Simulation summary

HSE06 ΔSCF on r²SCAN geometries gives an In atom (with a share of the trapped electrons; neighbours O at 2.12, 2.15 and 2.21 Å; nearest metal In at 2.99 Å; 1.71 Å from the defect) at an O vacancy with one H 4.0 Å away (charge -1; as H on metal; the missing O was bonded to 4 In; the metals nearest to the vacant site are In at 1.7 Å, In at 1.9 Å, In at 2.0 Å, Zn at 3.7 Å and Ga at 3.8 Å) in amorphous mixed oxide of indium, gallium and zinc in the atomic proportions 4:1:1 (remark: not checked against measurements; a learned potential made the glass; metals trap two of the electrons, and in HSE06 such forms are almost never as stable as charge +1; without the cell's charged background, about 0.2 eV higher per unit of positive charge) an In 3d binding energy relative to the average for indium in the defect-free film of -0.18 eV. HSE06 ΔSCF on r²SCAN geometries gives an In atom (with a share of the trapped electrons; neighbours O at 2.13, 2.27, 2.27, 2.28 and 2.37 Å; nearest metal Zn at 2.94 Å; 2.2 Å from the defect) at an O vacancy (charge 0; the missing O was bonded to 3 In; nearest metals In at 1.5 Å, In at 2.2 Å, In at 2.6 Å, In at 3.5 Å and Zn at 3.5 Å) in amorphous In-Ga-Zn oxide (In:Ga:Zn = 5:1:6) (remark: not checked against measurements; a learned potential made the glass; includes a lasting rearrangement of the glass) an In 3d binding energy relative to the average for indium in the defect-free film of -0.15 eV. LAK ΔSCF on r²SCAN geometries predicts that an In atom (with a share of the trapped electrons; neighbours O at 2.15, 2.25, 2.37 and 2.55 Å; nearest metal In at 3.16 Å; 2.63 Å from the defect) at interstitial H (charge -1; as a hydroxyl; nearest metals In at 2.6 Å, Ga at 2.6 Å, In at 2.6 Å, In at 2.6 Å and Ga at 2.9 Å) in amorphous mixed oxide of indium, gallium and zinc in the atomic proportions 3:2:1 (remark: not checked against measurements; a learned potential made the glass; it may ionize in a larger cell; metals trap two of the electrons, and in HSE06 such forms are almost never as stable as charge +1; without the cell's charged background, about 0.2 eV higher per unit of positive charge) has an In 3d binding energy relative to the average for indium in the defect-free film of -0.70 eV. HSE06 ΔSCF on r²SCAN geometries predicts that an In atom (neighbours O at 2.10, 2.13, 2.21, 2.24, 2.26 and 2.28 Å; nearest metal In at 3.12 Å) in indium gallium oxide (amorphous, 3 In per 1 Ga) (non-defective cell, melt-quench realization 5) (remark: not checked against measurements; a learned potential made the glass) has an In 3d binding energy relative to the average for indium in the defect-free film of 0.04 eV. HSE06 ΔSCF on r²SCAN geometries gives an In atom (with a share of the trapped electrons; neighbours O at 2.16, 2.17, 2.24 and 2.31 Å; nearest metal Ga at 2.94 Å; 1.8 Å from the defect) at an O vacancy holding one H (charge -1; as H on metal; the missing O was bonded to 1 In and 2 Ga; nearest metals In at 1.8 Å, Ga at 1.8 Å, Ga at 2.4 Å, Ga at 3.2 Å and Ga at 3.3 Å) in amorphous mixed oxide of indium, gallium and zinc in the atomic proportions 1:4:1 (remark: not checked against measurements; a learned potential made the glass; metals trap two of the electrons, and in HSE06 such forms are almost never as stable as charge +1; without the cell's charged background, about 0.2 eV higher per unit of positive charge) an In 3d binding energy relative to the average for indium in the defect-free film of -0.65 eV. HSE06 ΔSCF on r²SCAN geometries gives an In atom (with a share of the trapped electrons; neighbours O at 2.07, 2.24, 2.24 and 2.61 Å; nearest metal Zn at 2.80 Å; 2.66 Å from the defect) at interstitial H (charge -1; as a hydroxyl; nearest metals Zn at 2.5 Å, In at 2.7 Å, Zn at 2.7 Å, Zn at 2.8 Å and In at 3.1 Å) in amorphous mixed oxide of indium, gallium and zinc in the atomic proportions 2:1:3 (remark: not checked against measurements; a learned potential made the glass; metals trap two of the electrons, and in HSE06 such forms are almost never as stable as charge +1; includes a lasting rearrangement of the glass; without the cell's charged background, about 0.2 eV higher per unit of positive charge) an In 3d binding energy relative to the average for indium in the defect-free film of -0.06 eV. LAK ΔSCF on r²SCAN geometries gives an In atom (neighbours O at 2.12, 2.17, 2.17, 2.21 and 2.36 Å; H at 1.92 Å; nearest metal In at 3.14 Å; 1.92 Å from the defect) at an O vacancy holding one H (charge +1; as H on metal; the missing O was bonded to 3 In and 1 Zn; nearest metals In at 2.1 Å, In at 2.2 Å, Zn at 2.6 Å, In at 2.7 Å and Zn at 2.9 Å) in amorphous mixed oxide of indium, gallium and zinc in the atomic proportions 3:1:1 (remark: not checked against measurements; a learned potential made the glass; without the cell's charged background, about 0.2 eV higher per unit of positive charge) an In 3d binding energy relative to the average for indium in the defect-free film of 0.09 eV. HSE06 ΔSCF on r²SCAN geometries gives an In atom (neighbours O at 2.09, 2.13, 2.20, 2.21, 2.28 and 2.47 Å; nearest metal Zn at 3.05 Å) in amorphous In-Zn oxide (In:Zn = 1:3) (defect-free, quenched sample 7) (remark: not checked against measurements; a learned potential made the glass) an In 3d binding energy relative to the average for indium in the defect-free film of 0.09 eV. HSE06 ΔSCF on r²SCAN geometries gives an In atom (neighbours O at 2.11, 2.12, 2.14 and 2.36 Å; H at 1.78 Å; nearest metal Ga at 3.04 Å; 1.78 Å from the defect) at interstitial H (charge -1; as H on metal; nearest metals In at 1.8 Å, In at 2.0 Å, Ga at 2.4 Å, Ga at 3.3 Å and Ga at 3.6 Å) in amorphous In-Ga oxide (In:Ga = 2:1) (remark: not checked against measurements; a learned potential made the glass; usually not the lowest form at this charge; without the cell's charged background, about 0.2 eV higher per unit of positive charge) an In 3d binding energy relative to the average for indium in the defect-free film of -0.03 eV. HSE06 ΔSCF on r²SCAN geometries gives an In atom (neighbours O at 2.04, 2.07, 2.13, 2.23, 2.33 and 2.59 Å; nearest metal Ga at 3.15 Å; 2.71 Å from the defect) at interstitial H (charge +1; as a hydroxyl; nearest metals Ga at 2.5 Å, Ga at 2.7 Å, Ga at 2.7 Å, In at 2.7 Å and Ga at 3.3 Å) in indium gallium oxide (amorphous, 1 In per 2 Ga) (remark: not checked against measurements; a learned potential made the glass; without the cell's charged background, about 0.2 eV higher per unit of positive charge) an In 3d binding energy relative to the average for indium in the defect-free film of 0.01 eV. HSE06 ΔSCF on r²SCAN geometries gives an In atom (neighbours O at 2.08, 2.12, 2.15 and 2.15 Å; H at 1.85 Å; nearest metal Zn at 3.13 Å; 1.85 Å from the defect) at an O vacancy holding two H (charge 0; as two H on metals; the missing O was bonded to 2 In and 2 Zn; nearest metals Zn at 2.1 Å, In at 2.3 Å, In at 2.5 Å, In at 3.0 Å and Zn at 3.3 Å) in indium zinc oxide (amorphous, 2 In per 1 Zn) (remark: not checked against measurements; a learned potential made the glass; includes a lasting rearrangement of the glass) an In 3d binding energy relative to the average for indium in the defect-free film of 0.05 eV. HSE06 ΔSCF on r²SCAN geometries gives an In atom (with a share of the trapped electrons; neighbours O at 2.06, 2.22, 2.22 and 2.25 Å; nearest metal In at 2.84 Å; 2.06 Å from the defect) at an O vacancy with one H 2.9 Å away (charge -1; as H on metal; the missing O was bonded to 2 Ga and 1 Zn; the metals nearest to the vacant site are In at 2.1 Å, In at 2.1 Å, Zn at 2.2 Å, Zn at 3.3 Å and Ga at 3.4 Å) in amorphous mixed oxide of indium, gallium and zinc in the atomic proportions 2:1:2 (remark: not checked against measurements; a learned potential made the glass; it may ionize in a larger cell; metals trap two of the electrons, and in HSE06 such forms are almost never as stable as charge +1; includes a lasting rearrangement of the glass; without the cell's charged background, about 0.2 eV higher per unit of positive charge) an In 3d binding energy relative to the average for indium in the defect-free film of -0.52 eV. HSE06 ΔSCF on r²SCAN geometries predicts that an In atom (neighbours O at 2.06, 2.08, 2.12, 2.12 and 2.39 Å; nearest metal In at 3.10 Å; 2.15 Å from the defect) at an O vacancy (charge +2; the missing O was bonded to 3 In and 1 Ga; nearest metals In at 2.2 Å, In at 2.3 Å, Ga at 2.4 Å, In at 2.5 Å and In at 3.3 Å) in amorphous mixed oxide of indium, gallium and zinc in the atomic proportions 2:1:1 (remark: not checked against measurements; a learned potential made the glass; without the cell's charged background, about 0.2 eV higher per unit of positive charge) has an In 3d binding energy relative to the average for indium in the defect-free film of 0.64 eV. HSE06 ΔSCF on r²SCAN geometries gives an In atom (with a share of the trapped electrons; neighbours O at 2.12, 2.14, 2.16, 2.18 and 2.20 Å; nearest metal Ga at 3.04 Å; 2.37 Å from the defect) at an O vacancy (charge 0; the missing O was bonded to 3 In and 1 Ga; nearest metals In at 1.7 Å, In at 2.0 Å, In at 2.4 Å, Ga at 2.4 Å and Ga at 3.4 Å) in indium gallium oxide (amorphous, 1 In per 1 Ga) (remark: not checked against measurements; a learned potential made the glass) an In 3d binding energy relative to the average for indium in the defect-free film of -0.34 eV. HSE06 ΔSCF gives an In atom (bonded to 5 O at 2.05 to 2.16 Å; 3.0 Å from the defect's centre; 1.3 Å into the amorphous InGaZnO4 from the interface) at an O vacancy with added H (charge +1; 0.1 Å into the amorphous SiO2 from the interface) in a stack of amorphous InGaZnO4 capped with amorphous SiO2 (model no. 2) (remark: atoms' shifts narrowly missed their lab check; one small model of the interface; includes a wider rearrangement of the stack) an In 3d XPS peak shift toward higher binding energy from the average position inside the amorphous InGaZnO4 before the defect is introduced of 0.59 eV. PBEsol ΔSCF on r²SCAN geometries gives the Ge-In pair (GeGa–InGa) in α-gallium mononitride (charge +1, atom: In with 4 N at 2.09 to 2.14 Å, part of the defect) (remark: such values missed their lab check, which had only other elements) an In 3d core-level shift with respect to In_Ga in the 0 charge state of 0.47 eV.